Calculated properties

- Si(100)-(2×1) slab fully Cl-capped at the dimers, one Cl per dimer atom, etch step (*Ge)2SiCl2 + Cl(g) → (*Ge)SiCl3 + *Ge• (Cl• breaking the Si-Ge back bond, from the Si side; once the site has reacted with 1 Cl2; Ge in place of two of the site's Si neighbours), lateral cell area of 1.18 nm²: rev-vdW-DF2//r2SCAN+rVV10 (remark: r2SCAN+rVV10 missed its lab check on barriers; includes the strain of a crowded layer; semilocal DFT tends to lower or remove radicals' barriers; the path was followed in a higher electronic state; the saddle may be that of another motion) activation energy from the adsorbed state 0.07 eV, barrier height for the reverse reaction 2.16 eV